Crystal  Space group  Case  Method  Remark  Result
C54 titanium digermanide  -  averaged over orientations, grain-boundary-free, specularity parameter 0, axes a < b < c  PBEsol + a Boltzmann size-effect model  not checked against measurements; its bulk resistivity comes from a calculation that missed its lab check  square-wire resistivity at 295 K and 5 nm linewidth 41.2 μΩ-cm; square-wire resistivity at 295 K and 10 nm linewidth 27.0 μΩ-cm; square-wire resistivity at 295 K and 20 nm linewidth 19.8 μΩ-cm; square-wire resistivity at 295 K and 50 nm linewidth 15.6 μΩ-cm
In1 Pd3  Pm-3m, #221  (110)-oriented single crystal, current in the (110) plane at 90° to [001], completely diffuse boundary scattering at the surfaces  r2SCAN + a Boltzmann size-effect model  not checked against measurements; its bulk resistivity comes from a calculation that missed its lab check  square-wire resistivity at 295 K and 5 nm linewidth 32.7 μΩ-cm; square-wire resistivity at 295 K and 10 nm linewidth 21.4 μΩ-cm; square-wire resistivity at 295 K and 20 nm linewidth 15.6 μΩ-cm
Ga1 Li2 Rh1  F-43m, #216  no grain boundaries, completely diffuse surface scattering, orientation average  RPBE + a Boltzmann size-effect model  not checked against measurements; its bulk resistivity comes from a calculation that missed its lab check  square-wire resistivity at 295 K and 5 nm linewidth 27.8 μΩ-cm; square-wire resistivity at 295 K and 10 nm linewidth 18.1 μΩ-cm; square-wire resistivity at 295 K and 20 nm linewidth 13.2 μΩ-cm; square-wire resistivity at 295 K and 50 nm linewidth 10.3 μΩ-cm
TaPd2  Immm  (111) top surface, current in that plane and perpendicular to [1-10], single crystal with fully diffuse surfaces  r2SCAN + a Boltzmann size-effect model  not checked against measurements; its bulk resistivity comes from a calculation that missed its lab check  square-wire resistivity at 295 K and 5 nm linewidth 75.2 μΩ-cm; square-wire resistivity at 295 K and 10 nm linewidth 52.5 μΩ-cm; square-wire resistivity at 295 K and 20 nm linewidth 40.6 μΩ-cm
Mg2 Ni3 P1  R-3m, #166  (0001)-oriented single crystal, current in the (0001) plane at 90° to [11-20], completely diffuse boundary scattering at the surfaces  r2SCAN + a Boltzmann size-effect model  not checked against measurements; its bulk resistivity comes from a calculation that missed its lab check  square-wire resistivity at 295 K and 5 nm linewidth 61.8 μΩ-cm; square-wire resistivity at 295 K and 10 nm linewidth 43.1 μΩ-cm; square-wire resistivity at 295 K and 20 nm linewidth 33.8 μΩ-cm
epsilon1-tricopper germanide  -  (110)-oriented top face, current direction [001], single-crystalline, specularity p = 0, a axis shorter than b  r2SCAN + a Boltzmann size-effect model  not checked against measurements; its bulk resistivity comes from a calculation that missed its lab check  square-wire resistivity at 295 K and 5 nm linewidth 33.6 μΩ-cm; square-wire resistivity at 295 K and 10 nm linewidth 21.3 μΩ-cm; square-wire resistivity at 295 K and 20 nm linewidth 15.0 μΩ-cm
Cu3 Sn1  P6_3/mmc, #194  single-crystalline, (11-20) top surface, I ∥ [0001], specularity parameter p = 0 at all surfaces  r2SCAN + a Boltzmann size-effect model  not checked against measurements; its bulk resistivity comes from a calculation that missed its lab check  square-wire resistivity at 295 K and 5 nm linewidth 23.6 μΩ-cm; square-wire resistivity at 295 K and 10 nm linewidth 14.9 μΩ-cm; square-wire resistivity at 295 K and 20 nm linewidth 10.4 μΩ-cm
scandium monogermanide (ScGe)  Cmcm, #63  single-crystalline, (111) top surface, I ∥ [1-10], specularity parameter p = 0 at all surfaces  r2SCAN + a Boltzmann size-effect model  not checked against measurements; its bulk resistivity comes from a calculation that missed its lab check  square-wire resistivity at 295 K and 5 nm linewidth 126 μΩ-cm; square-wire resistivity at 295 K and 10 nm linewidth 79.4 μΩ-cm; square-wire resistivity at 295 K and 20 nm linewidth 56.8 μΩ-cm
damiaoite (PtIn2)  -  no grain boundaries, completely diffuse surface scattering, orientation average  PBEsol + a Boltzmann size-effect model  not checked against measurements; its bulk resistivity comes from a calculation that missed its lab check  square-wire resistivity at 295 K and 5 nm linewidth 23.8 μΩ-cm; square-wire resistivity at 295 K and 10 nm linewidth 14.7 μΩ-cm; square-wire resistivity at 295 K and 20 nm linewidth 10.0 μΩ-cm; square-wire resistivity at 295 K and 50 nm linewidth 7.23 μΩ-cm
Ag3 Pt1  Pm-3m, #221  no grain boundaries, completely diffuse surface scattering, orientation average  r2SCAN+SOC + a Boltzmann size-effect model  not checked against measurements; its bulk resistivity comes from a calculation that missed its lab check  square-wire resistivity at 295 K and 5 nm linewidth 25.2 μΩ-cm; square-wire resistivity at 295 K and 10 nm linewidth 14.2 μΩ-cm; square-wire resistivity at 295 K and 20 nm linewidth 8.55 μΩ-cm; square-wire resistivity at 295 K and 50 nm linewidth 5.10 μΩ-cm
Au2 Y1  I4/mmm, #139  (101)-oriented single crystal, current in the (101) plane at 90° to [010], completely diffuse boundary scattering at the surfaces  r2SCAN + a Boltzmann size-effect model  not checked against measurements; its bulk resistivity comes from a calculation that missed its lab check  square-wire resistivity at 295 K and 5 nm linewidth 34.3 μΩ-cm; square-wire resistivity at 295 K and 10 nm linewidth 21.9 μΩ-cm; square-wire resistivity at 295 K and 20 nm linewidth 15.6 μΩ-cm
Ca1 Ni2 Si1  P6_3/mmc, #194  single-crystalline, (0001) top surface, I ∥ [11-20], specularity parameter p = 0 at all surfaces  r2SCAN + a Boltzmann size-effect model  not checked against measurements; its bulk resistivity comes from a calculation that missed its lab check  square-wire resistivity at 295 K and 5 nm linewidth 20.6 μΩ-cm; square-wire resistivity at 295 K and 10 nm linewidth 14.3 μΩ-cm; square-wire resistivity at 295 K and 20 nm linewidth 11.2 μΩ-cm
LuPdAl  P-62m  averaged over orientations, single crystal with fully diffuse surfaces  PBEsol + a Boltzmann size-effect model  not checked against measurements; its bulk resistivity comes from a calculation that missed its lab check; the lattice has imaginary phonons at 295 K in one or more functionals  square-wire resistivity at 295 K and 5 nm linewidth 62.3 μΩ-cm; square-wire resistivity at 295 K and 10 nm linewidth 46.2 μΩ-cm; square-wire resistivity at 295 K and 20 nm linewidth 38.4 μΩ-cm; square-wire resistivity at 295 K and 50 nm linewidth 34.1 μΩ-cm
δ-dinickel silicide  -  single-crystalline, (110) top surface, I ∥ [1-10], specularity parameter p = 0 at all surfaces  r2SCAN + a Boltzmann size-effect model  not checked against measurements; its bulk resistivity comes from a calculation that missed its lab check  square-wire resistivity at 295 K and 5 nm linewidth 39.0 μΩ-cm; square-wire resistivity at 295 K and 10 nm linewidth 27.7 μΩ-cm; square-wire resistivity at 295 K and 20 nm linewidth 22.1 μΩ-cm
TiCr2  Fd-3m  averaged over orientations, single crystal with fully diffuse surfaces  RPBE + a Boltzmann size-effect model  not checked against measurements; its bulk resistivity comes from a calculation that missed its lab check  square-wire resistivity at 295 K and 5 nm linewidth 43.0 μΩ-cm; square-wire resistivity at 295 K and 10 nm linewidth 29.4 μΩ-cm; square-wire resistivity at 295 K and 20 nm linewidth 22.6 μΩ-cm; square-wire resistivity at 295 K and 50 nm linewidth 18.5 μΩ-cm
B4 Ti3  Immm, #71  (110)-oriented single crystal, current in the (110) plane at 90° to [1-10], completely diffuse boundary scattering at the surfaces  r2SCAN + a Boltzmann size-effect model  not checked against measurements; its bulk resistivity comes from a calculation that missed its lab check  square-wire resistivity at 295 K and 5 nm linewidth 67.0 μΩ-cm; square-wire resistivity at 295 K and 10 nm linewidth 43.5 μΩ-cm; square-wire resistivity at 295 K and 20 nm linewidth 31.2 μΩ-cm
B1 Pd2  Pnnm, #58  single-crystalline, (111) top surface, I ∥ [10-1], specularity parameter p = 0 at all surfaces  r2SCAN + a Boltzmann size-effect model  not checked against measurements; its bulk resistivity comes from a calculation that missed its lab check  square-wire resistivity at 295 K and 5 nm linewidth 56.2 μΩ-cm; square-wire resistivity at 295 K and 10 nm linewidth 34.3 μΩ-cm; square-wire resistivity at 295 K and 20 nm linewidth 23.4 μΩ-cm
C6 Li1  P6/mmm, #191  (10-11)-oriented single crystal, current in the (10-11) plane at 90° to [-12-10], completely diffuse boundary scattering at the surfaces  r2SCAN + a Boltzmann size-effect model  not checked against measurements; its bulk resistivity comes from a calculation that missed its lab check  square-wire resistivity at 295 K and 5 nm linewidth 72.5 μΩ-cm; square-wire resistivity at 295 K and 10 nm linewidth 41.0 μΩ-cm; square-wire resistivity at 295 K and 20 nm linewidth 24.9 μΩ-cm
α-Rh2As  -  no grain boundaries, completely diffuse surface scattering, orientation average  PBEsol + a Boltzmann size-effect model  not checked against measurements; its bulk resistivity comes from a calculation that missed its lab check  square-wire resistivity at 295 K and 5 nm linewidth 23.8 μΩ-cm; square-wire resistivity at 295 K and 10 nm linewidth 14.1 μΩ-cm; square-wire resistivity at 295 K and 20 nm linewidth 9.14 μΩ-cm; square-wire resistivity at 295 K and 50 nm linewidth 6.14 μΩ-cm
FeSi-type PtAl  -  single-crystalline, (111) top surface, I ∥ [10-1], specularity parameter p = 0 at all surfaces  r2SCAN + a Boltzmann size-effect model  not checked against measurements; its bulk resistivity comes from a calculation that missed its lab check; leaves out conduction by topological surface states  square-wire resistivity at 295 K and 5 nm linewidth 105 μΩ-cm; square-wire resistivity at 295 K and 10 nm linewidth 63.4 μΩ-cm; square-wire resistivity at 295 K and 20 nm linewidth 42.3 μΩ-cm
CoSn-type NiIn  -  (11-20)-oriented single crystal, current in the (11-20) plane at 90° to [0001], completely diffuse boundary scattering at the surfaces  r2SCAN + a Boltzmann size-effect model  not checked against measurements; its bulk resistivity comes from a calculation that missed its lab check  square-wire resistivity at 295 K and 5 nm linewidth 108 μΩ-cm; square-wire resistivity at 295 K and 10 nm linewidth 67.0 μΩ-cm; square-wire resistivity at 295 K and 20 nm linewidth 45.5 μΩ-cm
B1 hafnium(III) nitride  -  single-crystalline, (111) top surface, I ∥ [10-1], specularity parameter p = 0 at all surfaces  r2SCAN + a Boltzmann size-effect model  not checked against measurements; its bulk resistivity comes from a calculation that missed its lab check  square-wire resistivity at 295 K and 5 nm linewidth 28.3 μΩ-cm; square-wire resistivity at 295 K and 10 nm linewidth 21.4 μΩ-cm; square-wire resistivity at 295 K and 20 nm linewidth 18.2 μΩ-cm
Al3 Zr4  P6/mmm, #191  single-crystalline, (10-11) top surface, I ∥ [-12-10], specularity parameter p = 0 at all surfaces  r2SCAN + a Boltzmann size-effect model  not checked against measurements; its bulk resistivity comes from a calculation that missed its lab check  square-wire resistivity at 295 K and 5 nm linewidth 68.3 μΩ-cm; square-wire resistivity at 295 K and 10 nm linewidth 49.0 μΩ-cm; square-wire resistivity at 295 K and 20 nm linewidth 39.2 μΩ-cm
Ca1 Ge2 Rh2  I4/mmm, #139  no grain boundaries, completely diffuse surface scattering, orientation average  PBEsol + a Boltzmann size-effect model  not checked against measurements; its bulk resistivity comes from a calculation that missed its lab check  square-wire resistivity at 295 K and 5 nm linewidth 51.6 μΩ-cm; square-wire resistivity at 295 K and 10 nm linewidth 32.9 μΩ-cm; square-wire resistivity at 295 K and 20 nm linewidth 23.3 μΩ-cm; square-wire resistivity at 295 K and 50 nm linewidth 17.7 μΩ-cm